DFT results

Ar at the coincidence interface of Mo(110) with bcc Ta(110), one solute atom per 0.63 nm², matched at 9:8 surface cells, rotated by 19.5°, Ta strained by 1.1% and 1.1% / r²SCAN (remark: this method missed its lab check; an idealized interface, with no sites tried inside the Ta; an atom of the conductor has entered the other material) / Rice-Wang change in the work of separation per solute atom (negative if embrittling) (solute on the Mo fracture surface): -8.29 eV / change in the work of separation per area (solute on the Mo fracture surface): -2.10 J/m²
Ar impurity at the bcc-Mo Σ13(510)[001] STGB, Γ = 1/0.76 atoms/nm² / GGA-PBEsol (remark: only its sign in r2SCAN was checked against measurements) / Rice-Wang change in the work of separation per solute atom (negative if embrittling) (solute at its most stable site on either fracture surface): -5.84 eV
Al-for-Ti substitutional defect at the coincidence heterointerface between C54 TiSi$_{2}$(001) and bcc Ta(110), solute areal density 1/(1.18 nm²), lattice-matched with 6:15 surface cells at a relative rotation of 10.7°, Ta lattice strained 1.6% and 0.2%, lattice parameters ordered a < b < c / r²SCAN (remark: this method missed its lab check; an idealized interface, with no sites tried inside the Ta; the conductor would break within itself first) / Rice-Wang change in the work of separation per solute atom (negative if embrittling) (solute on the Ta fracture surface): -0.14 eV / change in the work of separation per area (solute on the Ta fracture surface): -0.02 J/m²
P substituting for Cu at the metastable form of the coincidence interface of Al-terminated θ-CuAl$_{2}$(001) with N-terminated WC-type TaN(0001), area per solute 1.08 nm², supercell with 3:15 surface cells, rotation angle 15°, in-plane strains in TaN of 0.1% and -3.7% / GGA-PBEsol (remark: the same calculation in r2SCAN missed its lab check; an idealized interface, with no sites tried inside the TaN; the clean interface may be only metastable; a lower structure may exist; the fracture surfaces are metastable; a lower, rearranged form isn't counted; may depend strongly on the coverage; the conductor would break within itself first) / Rice-Wang change in the work of separation per solute atom (negative if embrittling) (solute on the CuAl2 fracture surface): -0.48 eV